Calculations on orpiment (As2S3) in P21/c (-1% biaxial strain in the (010) plane) with r2SCAN+D3(BJ) yield a maximum first-shell bond length around sulfur of 2.291 Å and a strain along the (010) plane normal of 0.476 %.

With HSE06, we obtain for Li4SnSiS6 in P1 (+3% uniaxial strain along [100]) a maximum first-shell bond length around sulfur of 2.606 Å and an average transverse strain of -0.856 %.

With PBEsol, we obtain for monoclinic CdSnSTe in Cm (at 1.5 GPa) a maximum first-shell bond length around sulfur of 2.921 Å and a (V − V0)/V0 of -2.492 %.

With HSE06+D3, we obtain for SiSSe in P21/c (+2% uniaxial strain along [001]) a maximum first-shell bond length around sulfur of 2.134 Å and an average transverse strain of -0.418 %.

Calculations on tetrabasic lead sulfate (Pb₅SO₈) (-2% biaxial strain in the (001) plane) with PBEsol yield a maximum first-shell bond length around sulfur of 1.496 Å and a strain along the (001) plane normal of 1.783 %.

Calculations on orthorhombic molybdenum(VI) sulfide (MoS₃) in Pnma (+2.4% biaxial strain in the (001) plane) with r2SCAN+rVV10 yield a maximum first-shell bond length around sulfur of 2.538 Å and a strain along the (001) plane normal of -1.400 %.

With HSE06, we obtain for Cs2PdS2 in Cmc21 (-2.4% biaxial strain in the (100) plane) a maximum first-shell bond length around sulfur of 2.391 Å and a strain along the (100) plane normal of 0.822 %.

Calculations on orthorhombic PbGe₂SSe₂ in Imm2 with r2SCAN yield a maximum first-shell bond length around sulfur of 2.954 Å.